Simulation summary

| formula | symmetry | theory | remark | ΔEf [eV/atom] | measured |
|---|---|---|---|---|---|
| hexagonal ordered In0.5Ga0.5S | P-6m2 | LDA | - | -0.65 | - |
| trigonal B1 Ga1 N3 Y1 | P3m1 | PBE | doubtful: it includes the strain energy of another functional's geometry | -0.32 | - |
| rock-salt InSe | - | LDA | doubtful: it includes the strain energy of another functional's geometry | -0.44 | InSe (rhombohedral, R3m): formation enthalpy -118 kJ/mol (298 K) |
| monoclinic As1 Nb1 O5 | Cc | optB88-vdW | doubtful: it includes the strain energy of another functional's geometry | -2.03 | - |